First-principles data

Calculations on Zr₈C₂N in C2/m, monoclinic with DFT (r2SCAN) yield a resistivity times mean free path along worst axis of 26.2 ×10⁻¹⁶ Ω m². With DFT (r2SCAN), we obtain for Ba₁₂SrCa₃ in P4/mmm, tetragonal a nearest neighbours (Ba–Ba) of 4.29 Å, a nearest neighbours (Ba–Ca) of 4.30 Å and a nearest neighbours (Ba–Sr) of 4.37 Å. With DFT (r2SCAN), we obtain for La4YC10 in Fmmm a plasma frequency of 5.25 eV, a rms Fermi velocity of 7.45 ×10⁵ m/s, a resistivity times mean free path of 14.2 ×10⁻¹⁶ Ω m², a lowest plasma frequency of 4.53 eV, a highest plasma frequency of 6.11 eV and a resistivity times mean free path along best axis of 10.5 ×10⁻¹⁶ Ω m². With DFT (r2SCAN), we obtain for RbPaO₂S in P4mm, tetragonal a mean electron mass of 9.80 electron masses. With DFT (r2SCAN), we obtain for Sr₃PdGa₃ in C2/m, monoclinic a resistivity times mean free path along worst axis of 57.0 ×10⁻¹⁶ Ω m². Calculations on C9H16N2O3 in P-1 with r2SCAN+rVV10 yield a bulk over shear modulus of 2.08, a longitudinal sound speed of 4.20 km/s, a transverse sound speed of 2.27 km/s, a mean sound speed of 2.53 km/s, a Debye temperature of 376 K and a minimum lattice thermal conductivity of 1.2 W/(m K). Calculations on UPd₂Si₂ in I4/mmm, tetragonal with DFT (r2SCAN) yield a permittivity at 633 nm (ε1) of -2.9 and a permittivity at 633 nm (ε2) of 16. With r2SCAN+U, we obtain for yttrium nickelate in R3̄c, rhombohedral a unscreened plasma energy of free electrons of 2.82 eV, a least unscreened plasma energy over polarisations of 2.77 eV, a sunlight absorbed by an opaque piece of 71 %, a daylight through a 10 nm film of 70 %, a width of hyperbolic range of 0.00 eV and a mean interband ε2 from 800 to 2500 nm of 5.4. With DFT (r2SCAN), we obtain for Rh₇In in Fm3̄m, cubic a field gradient Vzz (In) of 0.00 ×10²¹ V/m². Calculations on NpHTeI in R3m with r2SCAN+rVV10 yield a field gradient Vzz (I) of 7.08 ×10²¹ V/m², a field gradient's asymmetry (I) of 0.00, a quadrupole coupling size (I) of 118 MHz and a highest NQR line (I) of 35.3 MHz. With DFT (r2SCAN), we obtain for Ni₂Pt in Cmcm, orthorhombic an interband ε2 (0.5 eV) of 112, an interband ε2 (0.75 eV) of 51, an interband ε2 (1 eV) of 42, an interband ε2 (1.25 eV) of 40, an interband ε2 (1.5 eV) of 35 and an interband ε2 (2 eV) of 23. With DFT (r2SCAN), we obtain for W₃RuIr₂ in P4/mmm, tetragonal a shear modulus of 184 GPa, a Young's modulus of 469 GPa, a Poisson ratio of 0.28, a density of 19.3 g/cm³, a hydrostatic bulk modulus of 349 GPa and a universal anisotropy index of 0.69. Calculations on TlNbOCl₄ in Pbca, orthorhombic with r2SCAN with spin–orbit coupling yield a valence spin splitting of 0.00 meV, a valence spin splitting coefficient α of 0.00 eV Å, a conduction spin splitting of 0.00 meV and a conduction spin splitting coefficient α of 0.00 eV Å. Calculations on BeH2Br2 in C2/c with r2SCAN+rVV10 yield a field gradient Vzz (Be) of 0.065 ×10²¹ V/m², a field gradient's asymmetry (Be) of 0.00, a quadrupole coupling size (Be) of 0.083 MHz, a highest NQR line (Be) of 0.042 MHz, a field gradient Vzz (H) of 3.25 ×10²¹ V/m² and a field gradient's asymmetry (H) of 0.00. With r2SCAN+U, we obtain for BaMnGaF7 in C2/c a distance to the next valence band of its spin of 0.00 eV and a distance to the valence top of the other spin of 0.85 eV. Calculations on SrMgAgZn in R3m, rhombohedral with DFT (r2SCAN) yield a shear modulus of 16.9 GPa, a Young's modulus of 43.9 GPa, a Poisson ratio of 0.30, a density of 4.56 g/cm³, a hydrostatic bulk modulus of 33.9 GPa and a universal anisotropy index of 0.94. Calculations on UScPo₃ in Cmcm, orthorhombic with hybrid DFT (HSE06) yield a theoretical band gap of 0.0 eV. Calculations on Ca2Mg3Pd in R-3m with DFT (r2SCAN) yield a states at the Fermi level per eV per atom of its element (Ca 3d) of 0.64 and a states at the Fermi level per eV per atom of its element (Pd 4d) of 0.14. With r2SCAN+rVV10, we obtain for Sr3In2Cl8 in C2/m an electrons per atom (filled shells, In 5s) of 2.0, a band centre from the valence band top (filled shells, In 5s) of -1.78 eV, an electrons per atom (filled shells, In 5p) of 0.7, an electrons per atom (filled shells, Cl 3p) of 5.7 and a band centre from the valence band top (filled shells, Cl 3p) of -2.40 eV. With DFT (r2SCAN), we obtain for Y3AgGa2 in P4/mmm a plasma frequency of 3.16 eV, a rms Fermi velocity of 3.65 ×10⁵ m/s, a resistivity times mean free path of 20.2 ×10⁻¹⁶ Ω m², a lowest plasma frequency of 2.69 eV, a highest plasma frequency of 3.37 eV and a resistivity times mean free path along best axis of 18.3 ×10⁻¹⁶ Ω m². Calculations on Sr₂NpPuN₄ in P2/m, monoclinic with DFT (r2SCAN) yield a mean Bader charge (Sr) of 1.42 e, a mean Bader charge (Np) of 2.08 e, a mean Bader charge (Pu) of 1.97 e and a mean Bader charge (N) of -1.72 e. Calculations on LaTiO2N in Imma with DFT (r2SCAN) yield an electron density of states mass of 2.7 m_e, an effective density of conduction states at 300 K of 1.1e+20 per cm³, a distance to the next conduction band of 0.00 eV, a hole mass of 1.1 m_e, a hole density of states mass of 1.9 m_e and an effective density of valence states at 300 K of 6.4e+19 per cm³. Calculations on K₄U₃S₁₀ in I4mm, tetragonal with r2SCAN+rVV10 yield a net spin moment (with spin-orbit coupling) of 0.16 μB per formula unit. With DFT (r2SCAN), we obtain for BiMgF₅ in Immm, orthorhombic an electron density of states mass of 2.4 m_e, an effective density of conduction states at 300 K of 9.2e+19 per cm³, a distance to the next conduction band of 2.95 eV, a hole mass of 2.9 m_e, a hole density of states mass of 9.3 m_e and an effective density of valence states at 300 K of 7.1e+20 per cm³.